[PBEsol + non-self-consistent spin-orbit coupling on rescaled r2SCAN geometries] Ag in Fm-3m, free-standing 0.73 nm thick (110) film, 5 atomic layers, 300 K, current along [1-10] (remark: not checked against measurements): ballistic conductance per width = 9.07 G₀/nm, ballistic conductance per cross-sectional area = 0.981 ×10¹⁵ S/m², ratio to the bulk's ballistic conductance per area = 1.06, ratio to the bulk's conductivity (at the same constant relaxation time) = 1.03
[PBEsol + non-self-consistent spin-orbit coupling on rescaled r2SCAN geometries] Ir in Fm-3m, free-standing 3.08 nm thick (100) film, 16 atomic layers, 300 K, current along [011] (remark: not checked against measurements): ballistic conductance per width (Fermi level shifted by -0.2 eV) = 57.9 G₀/nm, ballistic conductance per width (Fermi level shifted by -0.1 eV) = 58.3 G₀/nm, ballistic conductance per width (Fermi level shifted by +0.1 eV) = 59.7 G₀/nm, ballistic conductance per width (Fermi level shifted by +0.2 eV) = 60.2 G₀/nm
[r2SCAN on rescaled PBEsol geometries] Pt in Fm-3m, freestanding 1.81-nm-thick (111)-oriented thin film, 8 atomic layers, 300 K, current along [10-1] (remark: not checked against measurements): ballistic conductance per width (Fermi level shifted by -0.2 eV) = 42.4 G₀/nm, ballistic conductance per width (Fermi level shifted by -0.1 eV) = 44.8 G₀/nm, ballistic conductance per width (Fermi level shifted by +0.1 eV) = 36.9 G₀/nm, ballistic conductance per width (Fermi level shifted by +0.2 eV) = 31.2 G₀/nm
[r²SCAN] NiAl in Pm-3m, freestanding 0.81-nm-thick (110)-oriented thin film, 4 atomic layers, 300 K, current along [1-10] (remark: not checked against measurements): ballistic conductance per width (Fermi level shifted by -0.2 eV) = 8.92 G₀/nm, ballistic conductance per width (Fermi level shifted by -0.1 eV) = 9.85 G₀/nm, ballistic conductance per width (Fermi level shifted by +0.1 eV) = 11.6 G₀/nm, ballistic conductance per width (Fermi level shifted by +0.2 eV) = 11.8 G₀/nm
[RPBE on rescaled r2SCAN geometries] MoP in P-6m2, free-standing 1.11 nm thick (0001) film, 7 atomic layers, both faces Mo-terminated, 300 K, current along [11-20] (remark: not checked against measurements): ballistic conductance per width = 9.24 G₀/nm, ballistic conductance per cross-sectional area = 0.639 ×10¹⁵ S/m², ratio to the bulk's ballistic conductance per area = 1.06, ratio to the bulk's conductivity (at the same constant relaxation time) = 0.555
[PBEsol on rescaled r2SCAN geometries] Ta in Im-3m, freestanding 1.17-nm-thick (110)-oriented thin film, 5 atomic layers, 300 K, current along [1-1-1] (remark: not checked against measurements): ballistic conductance per width (Fermi level shifted by -0.2 eV) = 22.9 G₀/nm, ballistic conductance per width (Fermi level shifted by -0.1 eV) = 20.7 G₀/nm, ballistic conductance per width (Fermi level shifted by +0.1 eV) = 19.5 G₀/nm, ballistic conductance per width (Fermi level shifted by +0.2 eV) = 19.3 G₀/nm
[PBEsol on rescaled r2SCAN geometries] NiSi in Pnma, freestanding 1.17-nm-thick (010)-oriented thin film, 7 atomic layers, with 3.5 O atoms/nm² adsorbed in an ordered layer on the top face, 300 K, current along [100] (remark: not checked against measurements): ballistic conductance per width = 7.11 G₀/nm, ballistic conductance per cross-sectional area = 0.473 ×10¹⁵ S/m², ratio to the bulk's ballistic conductance per area = 0.723, ratio to the bulk's conductivity (at the same constant relaxation time) = 0.450, ratio to the clean film's ballistic conductance (along the same crystal direction) = 0.788
[r²SCAN] Cu in Fm-3m, freestanding 1.07-nm-thick (100)-oriented thin film, 6 atomic layers, 300 K, current along [011] (remark: not checked against measurements): ballistic conductance per width = 15.8 G₀/nm, ballistic conductance per cross-sectional area = 1.14 ×10¹⁵ S/m², ratio to the bulk's ballistic conductance per area = 0.971, ratio to the bulk's conductivity (at the same constant relaxation time) = 0.861